When Zn$_{2}$SiGeP$_{4}$ (space group I-4) is calculated with PET-OMat-S (machine-learned potential), the Voigt–Reuss–Hill shear modulus is 53.65 GPa, the E$_{VRH}$ is 130.9 GPa, the highest Gamma-point phonon wavenumber of the calculated cell is 454.5 cm^-1, the ZnGeP$_{2}$–ZnSiP$_{2}$ mixing energy (I-42d endmembers as reference) is 0.465 meV/atom, the Voigt-Reuss-Hill Poisson ratio ν$_{VRH}$ is 0.220 and the polycrystalline longitudinal sound velocity is 6.348 km s⁻¹.
We ran DFT (LDA) on Si2CO6 (space group C2) and found that its Voigt–Reuss–Hill shear modulus is 60.77 GPa and its E$_{VRH}$ is 146.8 GPa.
When Fe$_{2}$Ni$_{2}$B$_{3}$ (space group C2/c) is calculated with PET-OMat-S (machine-learned potential), the Voigt–Reuss–Hill shear modulus is 87.81 GPa, the E$_{VRH}$ is 234.3 GPa and the Voigt-Reuss-Hill Poisson ratio ν$_{VRH}$ is 0.334.
We ran PET-OMat-S (machine-learned potential) on Ti3W3Al2C4 (space group P-3m1) and found that its Voigt–Reuss–Hill shear modulus is 121.1 GPa, its E$_{VRH}$ is 298.6 GPa, its elastic stiffness constant C$_{11}$ is 331.1 GPa, its elastic stiffness constant C$_{12}$ is 96.82 GPa, its elastic stiffness constant C$_{13}$ is 119.3 GPa and its elastic stiffness constant C$_{33}$ is 343.6 GPa.
When SnGeSi$_{2}$O$_{8}$ (space group P1) is calculated with MACE-MPA-0 (machine-learned potential), the Voigt–Reuss–Hill shear modulus is 23.20 GPa, the E$_{VRH}$ is 57.53 GPa, the highest Gamma-point phonon wavenumber of the calculated cell is 1122 cm^-1 and the GeSiO$_{4}$–SnSiO$_{4}$ mixing energy (C2 endmembers as reference) is -7.081 meV/atom.
We ran PBE+D3(BJ) on beta-MgCl$_{2}$ and found that its Voigt–Reuss–Hill shear modulus is 12.72 GPa, its E$_{VRH}$ is 31.96 GPa, its elastic stiffness constant C$_{11}$ is 72.89 GPa, its elastic stiffness constant C$_{12}$ is 18.47 GPa, its elastic stiffness constant C$_{13}$ is 6.77 GPa and its elastic stiffness constant C$_{33}$ is 22.26 GPa.
When TaNb$_{2}$CN$_{2}$ (space group Pm) is calculated with PET-OMAD-S (machine-learned potential), the Voigt–Reuss–Hill shear modulus is 153.3 GPa, the E$_{VRH}$ is 388.6 GPa, the highest Gamma-point phonon wavenumber of the calculated cell is 745.4 cm^-1 and the Ta$_{3}$CN$_{2}$–Nb$_{3}$CN$_{2}$ mixing energy (Amm2 endmembers as reference) is -8.866 meV/atom.
We ran r2SCAN+D3(BJ) on Ga$_{2}$Al$_{4}$As$_{2}$PSb$_{3}$ (space group Pm) and found that its Voigt–Reuss–Hill shear modulus is 39.22 GPa, its E$_{VRH}$ is 98.38 GPa, its highest Gamma-point phonon wavenumber of the calculated cell is 421.2 cm^-1, its Ga$_{2}$Al$_{4}$As$_{3}$Sb$_{3}$–Ga$_{2}$Al$_{4}$P$_{3}$Sb$_{3}$ mixing energy (Pm endmembers as reference) is 1.659 meV/atom, its Voigt-Reuss-Hill Poisson ratio ν$_{VRH}$ is 0.254 and its Vickers hardness H$_{V}$ from an empirical formula is 5.922 GPa.